Computed values

formula & space group & case & functional & remark & formation energy [eV] \\
\hline
Ag2Te3Mo3O16 & C2 & neutral O vacancy (site 4 of 8), 24-atom cell, from the pure elements & HSE06 & doubtful: it includes the strain energy of another functional's geometry & 2.7 \\
HSbS2 & P-1 & neutral Sb vacancy, 32-atom cell, from the pure elements & MS1 & doubtful: it includes the strain energy of another functional's geometry & 2.4 \\
K2Na3AuO4 & C2/m & neutral K vacancy, 30-atom cell, from the pure elements & r2SCAN & - & 2.5 \\
Hf3Ta2Ge3 & P6_3/mcm & neutral hafnium vacancy (V(Hf)), vs. pure elements, 32 atoms/cell & PET-MAD-S 1.6 (machine-learned potential) & - & 2.9 \\
Nb3MoN4 & P-6m2 & neutral niobium vacancy (V(Nb)) (site 1 of 2), vs. pure elements, 32 atoms/cell & r2SCAN+SOC & - & 2.3 \\
Sn4Bi2P & R-3m & neutral tin vacancy (V(Sn)) (3-fold site), vs. pure elements, 28 atoms/cell & PBEsol & doubtful & 0.9 \\
IrPt4Pd3 & C2/m & neutral palladium vacancy (V(Pd)) (next to 4 Pd and 8 Pt), vs. pure elements, 32 atoms/cell & r2SCAN+D3(BJ)+SOC & doubtful: it includes the strain energy of another functional's geometry & 1.4 \\
LiLa2CuO2S2 & P-4m2 & neutral lanthanum vacancy (V(La)), vs. pure elements, 32 atoms/cell & PBEsol & - & 10.3 \\
Al3PAs2 & C2 & neutral Al vacancy (site 3 of 3), 48-atom cell, from the pure elements & PBEsol+D3(BJ) & doubtful: it includes the strain energy of another functional's geometry & 4.5 \\
Hg2Zn5S6Te & R3m & neutral sulfur vacancy (V(S)) (site 5 of 6), vs. pure elements, 42 atoms/cell & r2SCAN & - & 4.1 \\
SnGeSi2O8 & P-4 & neutral oxygen vacancy (V(O)) (next to 1 Si), vs. pure elements, 24 atoms/cell & PBEsol & - & 3.3 \\
Li2TiF6 & P-31m & neutral fluorine vacancy (V(F)), vs. pure elements, 27 atoms/cell & LDA & doubtful: it includes the strain energy of another functional's geometry & 5.5 \\
Ni9Ge2As & P4/mmm & neutral arsenic vacancy (V(As)), vs. pure elements, 48 atoms/cell & BEEF-vdW & doubtful: it includes the strain energy of another functional's geometry & 1.7 \\
Na2GeHfSe4 & P2/m & neutral hafnium-on-sodium antisite defect (Hf(Na)) (site 1 of 2), vs. pure elements, 32 atoms/cell & HSE06 & doubtful: it includes the strain energy of another functional's geometry & 1.9 \\
WRh7 & Fm-3m & neutral tungsten-on-rhodium antisite defect (W(Rh)) (next to 12 Rh), 32-atom supercell, Rh-rich conditions & r2SCAN & doubtful & -0.2 \\
Ti8C3N4 & C2/m & neutral Ti vacancy (next to 3 C and 2 N), 30-atom cell, from the pure elements & HSE06 & doubtful: it includes the strain energy of another functional's geometry & 5.6 \\